Computed values

compound & theory & result \\
\hline
La2Si2O7(001)/tetragonal GeO2(101) heterojunction & r2SCAN+rVV10 with HSE06 band edges & valence band offset ΔE_v (positive if lower in GeO2) -0.51 eV; conduction band offset ΔE_c (positive if lower in GeO2) 2.69 eV \\
Cm AlGa3N4(010) [wurtzite (11-20)] on Pnma LaInO3(110) & r2SCAN+rVV10 with HSE06 band edges & valence band offset ΔE_v (positive if lower in LaInO3) 1.24 eV; conduction band offset ΔE_c (positive if lower in LaInO3) 0.63 eV \\
SnO(001)/In2S3(001) heterojunction & r2SCAN+rVV10 with HSE06 band edges & valence band offset ΔE_v (positive if lower in In2S3) 1.49 eV; conduction band offset ΔE_c (positive if lower in In2S3) -0.20 eV \\
Cmcm Sr3Sn2O7(100) on I-42m Cu2ZnGeSe4(001) & r2SCAN+rVV10 with HSE06 band edges & valence band offset ΔE_v (positive if lower in Cu2ZnGeSe4) -1.97 eV; conduction band offset ΔE_c (positive if lower in Cu2ZnGeSe4) 1.37 eV \\
HgCdTe2(100) [zincblende (110)]/SrO(100) heterojunction & r2SCAN+rVV10 with HSE06 band edges & valence band offset ΔE_v (positive if lower in SrO) 1.72 eV; conduction band offset ΔE_c (positive if lower in SrO) -2.62 eV \\
Fm-3m SrS(100) on R-3m Ba3As2O8(0001) & r2SCAN+rVV10 with HSE06 band edges & valence band offset ΔE_v (positive if lower in Ba3As2O8) 2.18 eV; conduction band offset ΔE_c (positive if lower in Ba3As2O8) -0.67 eV \\
LiO(10-10)/PbS(100) heterojunction & r2SCAN+rVV10 with HSE06 band edges & valence band offset ΔE_v (positive if lower in PbS) -0.76 eV \\
Si(110)/Ca2Nb2O7(110) heterojunction & r2SCAN+rVV10 with HSE06 band edges & valence band offset ΔE_v (positive if lower in Ca2Nb2O7) 2.41 eV; conduction band offset ΔE_c (positive if lower in Ca2Nb2O7) 0.60 eV \\
YScO3(001)/MgAl2O4(110) heterojunction & r2SCAN+rVV10 with HSE06 band edges & valence band offset ΔE_v (positive if lower in MgAl2O4) 0.53 eV; conduction band offset ΔE_c (positive if lower in MgAl2O4) -0.44 eV \\
La4Ti3O12(10-14)/AlAs(100) heterojunction & r2SCAN+rVV10 with HSE06 band edges & valence band offset ΔE_v (positive if lower in AlAs) -3.41 eV; conduction band offset ΔE_c (positive if lower in AlAs) -0.89 eV \\